Simulation summary

Task: estimate the transition-state theory on r2SCAN+rVV10 result for one Mn atom adsorbed on the Cu(110) slab with an applied equibiaxial tensile strain of 3% (remark: not checked against measurements; the adatom is metastable, as it's lower once it enters or rearranges the surface; the prefactor is assumed, and may be tenfold off).
Answer: rate per path of exchange with a surface atom (25 °C) 6.4e+07 s⁻¹, rate per path of exchange with a surface atom (100 °C) 5e+08 s⁻¹, rate per path of exchange with a surface atom (250 °C) 5.2e+09 s⁻¹ and rate per path of exchange with a surface atom (400 °C) 1.9e+10 s⁻¹

Task: estimate the transition-state theory on RPBE with r2SCAN+rVV10's prefactor result for a single Ru adatom on the Ta(110) surface alloy with 25 at.% Ge in the outermost layer (remark: not checked against measurements; a lower route may have been missed; the clean slab's structure differs between functionals; the added element's arrangement is assumed; the prefactor is assumed, and may be tenfold off).
Answer: rate per path of exchange with a surface atom (25 °C) 230000 s⁻¹, rate per path of exchange with a surface atom (100 °C) 6.3e+06 s⁻¹, rate per path of exchange with a surface atom (250 °C) 2.8e+08 s⁻¹ and rate per path of exchange with a surface atom (400 °C) 2.3e+09 s⁻¹

Q: What does transition-state theory on r2SCAN+rVV10 give for one Ru atom adsorbed on the Au(111) slab with an applied equibiaxial tensile strain of 1.5% (remark: not checked against measurements; the prefactor is assumed, and may be tenfold off)?
A: The rate per path of exchange with a surface atom (25 °C) is 2.3 s⁻¹, the rate per path of exchange with a surface atom (100 °C) is 610 s⁻¹, the rate per path of exchange with a surface atom (250 °C) is 350000 s⁻¹ and the rate per path of exchange with a surface atom (400 °C) is 1.2e+07 s⁻¹.